LiCl (100)/CuAlS2 (110) interface / r²SCAN+rVV10 with HSE06 band edges / valence offset (film less substrate): -3.00 eV / conduction offset (film less substrate): 1.76 eV
bilayer AlTe / r²SCAN+rVV10 / normal stiffness: 34.5 GPa/nm / shear stiffness: 9.44 GPa/nm / gap between the layers' outermost nuclei: 3.62 Å
TbHg (111)/AlN (10-10) Schottky contact, fit 2 / r²SCAN+rVV10 with HSE06 band edges (remark: this method failed a lab check: a barrier's change between two metals on one substrate; 4f levels left out) / electron barrier: 2.44 eV / hole barrier: 3.21 eV
Ta2B (001)/BeTe (110) Schottky contact, fit 2 / r²SCAN+rVV10 with HSE06 band edges (remark: this method failed a lab check: a barrier's change between two metals on one substrate) / electron barrier: 1.25 eV / hole barrier: 1.13 eV
In (110)/NaI (100) Schottky contact / r²SCAN+rVV10 with HSE06 band edges (remark: this method failed a lab check: a barrier's change between two metals on one substrate) / electron barrier: 2.11 eV / hole barrier: 2.35 eV
ZnGeP2 (100)/GaP (100) interface, fit 2 / r²SCAN+rVV10 with HSE06 band edges / valence offset (film less substrate): 0.103 eV / conduction offset (film less substrate): -0.242 eV
rock-salt NbN (100) grown on MgO (100) / r²SCAN+rVV10 / shortest distance across: 2.59 Å / interface dipole: 0.598 eV
Fm-3m ScS(100) on P63/mcm Nb5N6(10-10) / r²SCAN+rVV10 / work of separation: 3.17 J/m² / shortest distance across: 2.21 Å / contact potential: -0.813 eV